Calculated properties

| compound | space group | case | theory | remark | net p spin on the atom (in its PAW sphere) [electrons] |
|---|---|---|---|---|---|
| θ-Al2O3 | C2/m | H_i–Si_Al complex, charge +1, spin 1/2, on the Al site with 4 O at a mean 1.77 Å, about C1 symmetry, nucleus: O with 3 Al at 1.76 to 1.86 Å, 2.27 Å from the atom with the most spin | DFT-HSE06 | this charge is never the stable one | 0.024 |
| low quartz (SiO2) | - | Li_i–N_O complex, charge -1, spin 1/2, about C1 symmetry, nucleus: O with 2 Si at 1.60 to 1.74 Å and 1 Li at 1.85 Å, 1.74 Å from the atom with the most spin | DFT-HSE06 | this charge is never the stable one | 0.060 |
| wurtzite AlN | P63mc | Zn on Al's site next to Zn on Al's site, charge 0, spin 1, about Cs symmetry, nucleus: N with 2 Al at 1.86 to 1.87 Å and 2 Zn at 1.98 to 2.20 Å, with the most spin | DFT-HSE06 | sensitive to the k-mesh | 0.440 |
| HfO2 | Pca21 | Mg on Hf's site, charge -1, spin 1/2, about C1 symmetry, nucleus: O with 3 Hf at 2.02 to 2.21 Å, 2.6 Å from the atom with the most spin | DFT-HSE06 | this charge is never the stable one; the electron may be partly the host's own | 0.059 |